First-principles data

Q: What does r2SCAN meta-GGA give for LaRh$_4$Cu [P$\bar{6}$m2]?
A: The R(450 nm) is 60 %, the R(550 nm) is 64 %, the R(633 nm) is 66 % and the R(650 nm) is 67 %.

Q: What does r2SCAN meta-GGA give for YNi$_2$RuGa$_4$ [R$\bar{3}$m]?
A: The CIELAB lightness L* is 75, the CIE a* is 2, the CIELAB b* (+ yellow, − blue) is 4 and the C* is 4.

Task: estimate the r2SCAN meta-GGA result for Pu$_3$F$_8$ [Pm$\bar{3}$m].
Answer: N(E$_F$) including spin-orbit coupling 0.78 per eV per atom

Q: What does r2SCAN+rVV10 give for Y$_4$Sb$_2$PS [P2/m]?
A: The ⟨q$_{Bader}$⟩(Y) is 1.76 e, the ⟨q$_{Bader}$⟩(Sb) is -1.74 e, the ⟨q$_{Bader}$⟩(P) is -1.99 e and the ⟨q$_{Bader}$⟩(S) is -1.59 e.

Task: estimate the r2SCAN meta-GGA result for LaNiSi [P$\bar{6}$m2].
Answer: ρλ product along the least favorable axis 36.3 ×10⁻¹⁶ Ω m²

Task: estimate the r2SCAN+U result for BiCaMnO5 [No. 14].
Answer: minimum Mn–O interatomic distance 1.67 Å, minimum Bi–O interatomic distance 2.12 Å and minimum Ca–O interatomic distance 2.31 Å

Q: What does r2SCAN+U give for Li$_2$VF$_6$ [P4$_2$/mnm]?
A: The elastic constant C$_{11}$ is 92.9 GPa, the elastic constant C$_{12}$ is 48.8 GPa, the elastic constant C$_{13}$ is 31.5 GPa, the elastic constant C$_{33}$ is 107 GPa, the elastic constant C$_{44}$ is 35.0 GPa and the elastic constant C$_{66}$ is 43.5 GPa.

Q: What does r2SCAN meta-GGA give for Zr$_6$PtO [P$\bar{1}$]?
A: The E$_{form}$ is -0.97 eV/atom.

Task: estimate the r2SCAN shifted to the HSE06 gap result for CsPb [I4$_1$/acd].
Answer: real part of the refractive index at 589 nm with the electric field perpendicular to c 3.79 and n$_c$(589 nm) 3.95

Q: What does r2SCAN+rVV10 give for La$_2$NiBi [Pnma]?
A: The elastic constant C$_{44}$ is 34.0 GPa, the elastic constant C$_{55}$ is 27.7 GPa and the elastic constant C$_{66}$ is 34.5 GPa.

Q: What does r2SCAN meta-GGA give for RaMg$_3$Pb$_2$ [C2/m]?
A: The E$_{form}$ is -0.38 eV/atom.

Task: estimate the r2SCAN meta-GGA result for La$_4$CuIn$_3$ [P4/mmm] (remark: metallic, and in good metals electrons carry most of the heat).
Answer: B/G 2.41, longitudinal speed of sound 3.36 km/s, shear-wave speed c$_s$ 1.74 km/s, mean sound velocity v$_m$ 1.94 km/s, Debye characteristic temperature 188 K and amorphous limit of the lattice thermal conductivity 0.40 W/(m K)